| crystal | symmetry | theory | unscreened plasma energy of free electrons [eV] | least unscreened plasma energy over polarisations [eV] | lowest plasmon [eV] | plasmonic quality −ε1/ε2 at 633 nm | sunlight absorbed by an opaque piece [%] | daylight through a 10 nm film [%] |
|---|---|---|---|---|---|---|---|---|
| In3 Sr1 Zn1 | No. 107 | r²SCAN | 4.84 | 2.87 | 11.11 | 0.14 | 37 | 17 |